First-principles data

| Crystal | Symmetry | Functional | Remark | Bulk/shear modulus ratio | Longitudinal speed of sound [km s⁻¹] | Transverse wave speed cT [km s⁻¹] | Average elastic wave velocity vm [km s⁻¹] | Debye temperature θD [K] | κ_min [W/mK] |
|---|---|---|---|---|---|---|---|---|---|
| KAt | Fm-3m, #225 | r²SCAN+rVV10 | - | 1.99 | 2.17 | 1.19 | 1.33 | 110 | 0.20 |
| Sc6PdAs2S3 | C2/m | r2SCAN meta-GGA | metallic, and in good metals electrons carry most of the heat | 1.79 | 6.08 | 3.44 | 3.82 | 426 | 1.0 |
| Al5IrNiSr | Imm2, #44 | r2SCAN meta-GGA | metallic, and in good metals electrons carry most of the heat | 1.58 | 5.23 | 3.07 | 3.40 | 385 | 0.91 |
| ScBi3O6 | P21/c, #14 | r2SCAN meta-GGA | - | 2.31 | 4.80 | 2.52 | 2.81 | 343 | 0.91 |